Within r²SCAN+D3(BJ), rhombohedral Hf2VS6 (R-3, rhombohedral) is found to have a formation energy of -1.57 eV per atom.
Within r²SCAN, monoclinic Ga2ScAl3N4P2 (Cm, monoclinic) is found to have a formation energy of -0.84 eV per atom.
orthorhombic CaLaY2C8 (Imma, orthorhombic) was studied in r²SCAN, where its formation energy equals -0.36 eV per atom.
Within SevenNet-0 (machine-learned potential), ZnSnGeO5 (C2/c) is found to have a formation energy of -1.61 eV per atom.